Computed values

Compound  Symmetry  System  Theory  Result
La$_2$Co$_{17}$C$_3$  R$\bar{3}$m, no. 166  -  PBE  formation energy 0.0 eV per atom
In$_7$P$_5$As$_2$  R3m, no. 160  -  MACE-MPA-0 (machine-learned potential)  C44 22.44 GPa
Ni$_3$TeP$_3$Cl$_3$  R3, no. 146  +1.6% uniaxial strain along [0001]  PBE+D3(BJ)  average lateral strain -0.364 %
WRuO4  P-421m  +3% biaxial strain in the (001) plane  PET-OMat-S (machine-learned potential)  strain-induced change in total energy 25.02 meV atom⁻¹; avg. in-plane stress (+ = tension) 11.43 GPa